Computed values

- theta-Al2Cu, uniaxial strain ∥ [100]: -2.25%: PET-OMAD-S (machine-learned potential) strain energy per atom 2.255 meV/atom, uniaxial normal stress (compression negative) -2.183 GPa
- GaAl3N2As2 (Cm, monoclinic), -1.5% (010) biaxial strain: r2SCAN strain energy per atom 4.638 meV/atom, average in-plane stress (σ_xx + σ_yy)/2 (tensile > 0) -3.107 GPa